First-principles data

Within PET-OMat-S (machine-learned potential), NbMoCo2 (Cmmm) is found to have a lowest optical-branch frequency at the BZ center (negative for an imaginary mode) of 64.92 cm^-1.

Within PET-OMat-S (machine-learned potential), Hf1 O4 W1 (Pmn21, no. 31) (remark: doubtful: it relaxed to a cell whose proportions differ from the given one's by over 8%) is found to have a lowest optical-branch frequency at the BZ center (negative for an imaginary mode) of -211.1 cm^-1.

Within PET-OMAD-S (machine-learned potential), Ta1 Ti1 (Cmmm, no. 65) is found to have a lowest optical-branch frequency at the BZ center (negative for an imaginary mode) of 14.98 cm^-1.

Within SevenNet-l3i5 (machine-learned potential), Co1 Pd3 Si4 (P4mm, no. 99) is found to have a lowest optical-branch frequency at the BZ center (negative for an imaginary mode) of 68.23 cm^-1.

Cd2TeS (P-4m2) was studied in PET-OMAD-S (machine-learned potential), where its lowest optical-branch frequency at the BZ center (negative for an imaginary mode) equals 40.03 cm^-1.

Within PET-OMat-S (machine-learned potential), Zr3Si3N8 (R3) is found to have a lowest optical-branch frequency at the BZ center (negative for an imaginary mode) of 105.5 cm^-1.

Within MACE-MPA-0 (machine-learned potential), O6 Pb2 Ti1 Zr1 (Amm2, no. 38) (remark: doubtful: it relaxed to a cell whose proportions differ from the given one's by over 8%) is found to have a lowest optical-branch frequency at the BZ center (negative for an imaginary mode) of 36.83 cm^-1.

Within PBE+D3(BJ), Ge1 S1 Se1 (P3m1, no. 156) is found to have a lowest optical-branch frequency at the BZ center (negative for an imaginary mode) of 140.9 cm^-1.

HgCdSb (F-43m) (on the lattice of AgCdSb) was studied in DFT-PBEsol, where its lowest optical-branch frequency at the BZ center (negative for an imaginary mode) equals 110.2 cm^-1.

WMoSe4 (P-6m2) (-0.75% uniaxial strain along [0001]) was studied in GFN1-xTB (tight binding), where its lowest optical-branch frequency at the BZ center (negative for an imaginary mode) equals 21.90 cm^-1.

Within DFT-PBE, anti-NiAs-type NbN is found to have a lowest optical-branch frequency at the BZ center (negative for an imaginary mode) of 166.2 cm^-1.

Within PET-OMAD-S (machine-learned potential), Al2 C3 Hf5 (R-3m, no. 166) is found to have a lowest optical-branch frequency at the BZ center (negative for an imaginary mode) of 44.61 cm^-1.

Pb1 Si2 Sn2 (R3m, no. 160) was studied in SevenNet-0 (machine-learned potential), where its lowest optical-branch frequency at the BZ center (negative for an imaginary mode) equals 19.87 cm^-1.

Cd1 In2 O6 Sn1 (P-6m2, no. 187) was studied in MACE-MPA-0 (machine-learned potential), where its lowest optical-branch frequency at the BZ center (negative for an imaginary mode) equals -150.9 cm^-1.

Al3AsSb2 (Imm2) (-3% biaxial strain in the (001) plane) was studied in DFT-PBE, where its lowest optical-branch frequency at the BZ center (negative for an imaginary mode) equals 60.96 cm^-1.

In the lab, S (amorphous) shows a refractive index of 1.998 (at 589 nm, 298 K). In the lab, S (α, orthorhombic, Fddd) shows a size of the birefringence of 0.287 (single crystal, at 589 nm). Within DFT-PBEsol, S (P3121, no. 152) is found to have a lowest optical-branch frequency at the BZ center (negative for an imaginary mode) of 112.4 cm^-1, a mean high-frequency relative permittivity of 5.789, a polarization-averaged long-wavelength refractive index of 2.406 and a refractive index difference ne − no of 0.869.

Cr3 Ge2 (P-6m2, no. 187) was studied in DFT (LDA), where its lowest optical-branch frequency at the BZ center (negative for an imaginary mode) equals 107.3 cm^-1.

Within MEAM (force field), Fe7Ni (P-6m2) is found to have a lowest optical-branch frequency at the BZ center (negative for an imaginary mode) of 45.96 cm^-1.

Within DFT (LDA), zinc-blende GaP (F-43m) (-2% uniaxial strain along [110]) is found to have a lowest optical-branch frequency at the BZ center (negative for an imaginary mode) of 369.8 cm^-1.

Within AM05, rutile SnO2 (P42/mnm) (+3.6% shear strain between [100] and [001]) is found to have a lowest optical-branch frequency at the BZ center (negative for an imaginary mode) of 46.29 cm^-1.

Within PET-OMat-S (machine-learned potential), ordered Zr0.4Hf0.6N (R-3m, no. 166) is found to have a lowest optical-branch frequency at the BZ center (negative for an imaginary mode) of 79.08 cm^-1.

Within DFT-PBE, ordered RuGe0.5Si0.5 (P21, no. 4) is found to have a lowest optical-branch frequency at the BZ center (negative for an imaginary mode) of 131.6 cm^-1.

HfAu2 (I4/mmm) was studied in DFT-r2SCAN, where its lowest optical-branch frequency at the BZ center (negative for an imaginary mode) equals 93.20 cm^-1.

1T-NbTe2 (P-3m1, no. 164) (-3% biaxial strain in the (0001) plane) was studied in vdW-DF-C09, where its lowest optical-branch frequency at the BZ center (negative for an imaginary mode) equals 109.7 cm^-1.

C1 Mo1 N4 Nb4 (R3m, no. 160) was studied in PET-OMat-S (machine-learned potential), where its lowest optical-branch frequency at the BZ center (negative for an imaginary mode) equals 78.88 cm^-1.

Within DFT-PBEsol, ordered ZnS0.75Se0.25 (P3m1, no. 156) is found to have a lowest optical-branch frequency at the BZ center (negative for an imaginary mode) of 49.45 cm^-1, a mean high-frequency relative permittivity of 6.352 and a polarization-averaged long-wavelength refractive index of 2.520.

A 2D sheet of Mo1 S2 (+2.4% biaxial strain in its plane) was studied in PET-OMat-S (machine-learned potential), where its lowest optical-branch frequency at the BZ center (negative for an imaginary mode) equals 265.8 cm^-1.

Within PET-OMAD-S (machine-learned potential), anti-CdI2-type Ti2O (-4.5% biaxial strain in the (0001) plane, other dimensions held) is found to have a lowest optical-branch frequency at the BZ center (negative for an imaginary mode) of 204.9 cm^-1.

Cu3 Mn1 Ni4 (I4/mmm, no. 139) was studied in MACE-MPA-0 (machine-learned potential), where its lowest optical-branch frequency at the BZ center (negative for an imaginary mode) equals 103.4 cm^-1.

Te5 Tl2 (I4/m, no. 87) was studied in DFT-PBEsol, where its lowest optical-branch frequency at the BZ center (negative for an imaginary mode) equals 13.29 cm^-1.

Within PET-OMAD-S (machine-learned potential), N4 Ta3 W1 (P-3m1, no. 164) is found to have a lowest optical-branch frequency at the BZ center (negative for an imaginary mode) of 91.81 cm^-1.

beta-quartz SiO2 (+0.5% biaxial strain in the (0001) plane) was studied in PET-OMat-S (machine-learned potential), where its lowest optical-branch frequency at the BZ center (negative for an imaginary mode) equals 38.30 cm^-1.